amorphous InGaZnO4 with 6.9 OH per nm², surface Ga atom (bonded to 5 O; 4.4 Å below the adsorbate-free surface's top heavy atom) beside intact adsorbed BCl3, coverage 0.86 per nm²; PBEsol ΔSCF on r2SCAN+rVV10 geometries (remark: its lab check passed, but had no case like this; one small patch, and a learned potential made the glass; the surface is metastable, as it has a lower form; its calibration, in a metal, may not carry over; a bond of the surface opens); Ga 2p3/2 XPS binding energy referred to the vacuum level of the surface before adsorption and calibrated to a single measured peak 1121.70 eV